Bi3Se4 [R-3m], neutral Bi vacancy, site 3a at 0 0 0, Bi-rich
functional: r2SCAN+rVV10
formation energy before relaxation: -0.63 eV

ordered Hf$_{0.875}$Ti$_{0.125}$O$_2$ [P1], neutral vacant titanium site (Va$_\text{Ti}$), Ti-rich
functional: r²SCAN
formation energy before relaxation: 17.02 eV
change in net magnetisation: 2 Bohr magnetons

Y$_3$BiO$_7$ [P$\bar{1}$], neutral vacant oxygen site (Va$_\text{O}$), site 2i at 0.3 0.07 0.51, O-rich
functional: r²SCAN
formation energy before relaxation: 3.64 eV
change in net magnetisation: 0.0 Bohr magnetons

Cu$_2$In$_2$Te$_3$S [C2], neutral vacant sulfur site (Va$_\text{S}$), S-rich
functional: r2SCAN+rVV10
formation energy before relaxation: 3.60 eV
change in net magnetisation: 0.0 Bohr magnetons

CuInGeS$_4$ [I$\bar{4}$], neutral vacant copper site (Va$_\text{Cu}$), Cu-rich
functional: r²SCAN
formation energy before relaxation: 1.42 eV

Pb2CdTeO6 [C2/c], neutral O vacancy, site 8f at 0.16 0.05 0.85, O-rich
functional: r²SCAN
formation energy before relaxation: 3.47 eV
change in net magnetisation: 0.0 Bohr magnetons

HgGa4As4Se [R3m], neutral As vacancy, site 3a at 0 0 0.05, As-rich
functional: r2SCAN+rVV10
remark: ends as Hg on As's site beside a vacancy of Hg
formation energy before relaxation: 3.91 eV
change in net magnetisation: 1 Bohr magnetons

La2HfIn9 [P4/mmm], neutral Hf vacancy, Hf-rich
functional: r²SCAN
formation energy before relaxation: 0.69 eV

Ba$_5$Al$_5$Sn [P$\bar{6}$m2], neutral vacant barium site (Va$_\text{Ba}$), site 2i at 2/3 1/3 0.2, Ba-rich
functional: r²SCAN
formation energy before relaxation: 2.26 eV

Na2B12H12 [P21/c], neutral Na vacancy, Na-rich
functional: r²SCAN
formation energy before relaxation: 5.20 eV
change in net magnetisation: 1 Bohr magnetons

cinnabar-type HgO, neutral vacant oxygen site (Va$_\text{O}$), O-rich
functional: r2SCAN+rVV10
formation energy before relaxation: 2.30 eV
change in net magnetisation: 0.0 Bohr magnetons

Y3ScO6 [Ia-3], neutral Y vacancy, Y-rich
functional: r²SCAN
formation energy before relaxation: 15.29 eV
change in net magnetisation: 1 Bohr magnetons

DyAgPb [P6$_3$mc], neutral vacant lead site (Va$_\text{Pb}$), Pb-rich
functional: r²SCAN
remark: ends as Ag on Pb's site beside a vacancy of Ag
formation energy before relaxation: 3.10 eV
change in total magnetic moment excluding 4f moments: 0.0 Bohr magnetons

InPO$_4$ [Pnma], neutral vacant phosphorus site (Va$_\text{P}$), P-rich
functional: r²SCAN
formation energy before relaxation: 16.54 eV
change in net magnetisation: 1 Bohr magnetons

Sn4O(PO4)2 [P21/c], neutral O vacancy, site 4e at 0.46 0.63 0.06, O-rich
functional: r²SCAN
formation energy before relaxation: 4.95 eV
change in net magnetisation: 0.0 Bohr magnetons

Ag3PSe4 [I-42m], neutral Ag vacancy, site 4d at 0 0.5 0.25, Ag-rich
functional: r2SCAN+rVV10
remark: Another defect let the crystal relax to a form that is 10 meV per atom lower, so the crystal is unstable at 0 K
formation energy before relaxation: 0.83 eV